DFT results

compound	case	functional	remark	result
gaseous SiMe3Br⁻	doublet, in loosely held pieces, anion of: bromotrimethylsilane	ωB97X-D3(BJ)	the ion is at best metastable	zero-point energy 3.016 eV
gaseous RhH2F	name: fluorodihydridorhodium	ωB97X-D3(BJ)	a species has a lower, rearranged form	zero-point energy 0.452 eV
gaseous TaCl5(CO)	name: carbonylpentachlorotantalum	ωB97X-D3(BJ)	-	zero-point energy 0.392 eV; lowest harmonic wavenumber 65 cm-1; highest harmonic wavenumber 2311 cm-1
gaseous GeMe2Cl2⁺	doublet, cation of: dichlorodimethylgermane	ωB97X-D3(BJ)	-	zero-point energy 2.026 eV
gaseous SiH(OEt)⁺	doublet, cation of: ethoxohydridosilicon	ωB97X-D3(BJ)	-	zero-point energy 2.124 eV
gaseous GeMe(NH2)2⁻	singlet, anion of: diamido(methyl)germanium	ωB97X-D3(BJ)	-	zero-point energy 2.335 eV
gaseous PbS	name: lead monosulfide	ωB97X-D3(BJ)	-	zero-point energy 0.030 eV; harmonic wavenumber 487 cm-1
gaseous Ru(CO)(CNMe)⁻	doublet, anion of: carbonyl(methyl isocyanide)ruthenium	ωB97X-D3(BJ)	-	zero-point energy 1.481 eV
gaseous GeCl3(NEt2)⁻	doublet, anion of: trichloro(diethylamino)germane	ωB97X-D3(BJ)	-	zero-point energy 3.890 eV
gaseous ClO3⁺	singlet, cation of: chlorine trioxide	ωB97X-D3(BJ)	-	zero-point energy 0.341 eV
gaseous TiF3(OH)	name: trifluoro(hydroxo)titanium	ωB97X-D3(BJ)	-	zero-point energy 0.533 eV; lowest harmonic wavenumber 106 cm-1; highest harmonic wavenumber 3940 cm-1
gaseous NbH3⁻	quartet, anion of: niobium trihydride	ωB97X-D3(BJ)	-	zero-point energy 0.357 eV
gaseous Ta(NtBu)(NEtMe)2⁻	singlet, anion of: (tert-butylimido)bis(ethylmethylamido)tantalum	ωB97X-D3(BJ)	-	zero-point energy 9.404 eV
gaseous RuCpMe(CO)2⁺	doublet, cation of: dicarbonyl(cyclopentadienyl)(methyl)ruthenium	ωB97X-D3(BJ)	-	zero-point energy 3.833 eV
gaseous SnCl4	name: tin tetrachloride	ωB97X-D3(BJ)	-	zero-point energy 0.138 eV; lowest harmonic wavenumber 97 cm-1; highest harmonic wavenumber 423 cm-1
gaseous AgCl(N2)⁻	doublet, in loosely held pieces, anion of: chloro(dinitrogen)silver	ωB97X-D3(BJ)	-	zero-point energy 0.181 eV